| Compound | Symmetry | System | Functional | Result |
|---|---|---|---|---|
| Si6GeSn5 | Cm | Mg substituting for Sn (site 3 of 5), 1 in 15 | DFT (PBEsol) | DOS within ~0.4 eV of EF 0.166 states/eV per atom |
| Nb2 Pt1 Zr1 | Ama2, No. 40 | - | DFT (LDA) | DOS within ~0.4 eV of EF 0.832 states/eV per atom |
| Ni3 Sb2 Sn2 | P1, No. 1 | - | DFT (r2SCAN) | DOS within ~0.4 eV of EF 0.406 states/eV per atom |
| Co1 Hf6 Zn2 | P-62m, No. 189 | niobium atom occupying a hafnium lattice site (13-fold site), 16.7% Nb | SCAN | DOS within ~0.4 eV of EF 1.051 states/eV per atom |
| As4 Ge1 S3 Y8 | R-3m, No. 166 | neutral yttrium vacancy (next to 3 As, 1 Ge and 2 S), 32-atom cell | DFT (LDA) | DOS within ~0.4 eV of EF 0.249 states/eV per atom |
| Al1 In3 Pd4 | R3, No. 146 | - | hybrid DFT (HSE06) | DOS within ~0.4 eV of EF 0.244 states/eV per atom |
| Al2 Cu9 Ge1 | P4/mmm, No. 123 | neutral germanium on the copper site (site 2 of 4), 48-atom cell | DFT (r2SCAN) | DOS within ~0.4 eV of EF 0.278 states/eV per atom |
| La2 Rh4 Si3 Ti1 | C222, No. 21 | - | DFT (LDA) | DOS within ~0.4 eV of EF 0.707 states/eV per atom |
| C1 Hf1 W1 | P31m, No. 157 | niobium atom occupying a tungsten lattice site, 11.1% Nb | BEEF-vdW | DOS within ~0.4 eV of EF 0.503 states/eV per atom |
| VRh3 | Pm-3m | Fe substituting for V, 25% Fe | AM05 | DOS within ~0.4 eV of EF 0.843 states/eV per atom; degree of spin polarisation around EF 6.85 %; net spin magnetization integrated over the cell 3.779 μB; maximum atom-resolved spin moment 3.049 μB |
| Al3 Pd1 Zr2 | P63/mmc, No. 194 | - | GAM | DOS within ~0.4 eV of EF 0.853 states/eV per atom |
| fluorite-type PtSn2 | - | - | hybrid DFT (HSE06) | DOS within ~0.4 eV of EF 0.298 states/eV per atom |
| Ga2 La2 Ni3 | P21/m, No. 11 | indium atom occupying a gallium lattice site, 1 in 8 | DFT (LDA) | DOS within ~0.4 eV of EF 0.689 states/eV per atom |
| Ag8 Ga1 | I4/mmm, No. 139 | neutral silver vacancy (next to 10 Ag and 2 Ga), 27-atom cell | hybrid DFT (HSE06) | DOS within ~0.4 eV of EF 0.246 states/eV per atom |
| Cd3Y3Au2Ag | P-62m | - | HSEsol+SOC | DOS within ~0.4 eV of EF 0.521 states/eV per atom |
| Ba2 In1 Mg6 | C2/m, No. 12 | strontium atom occupying a barium lattice site, 1 in 8 | WC | DOS within ~0.4 eV of EF 0.614 states/eV per atom |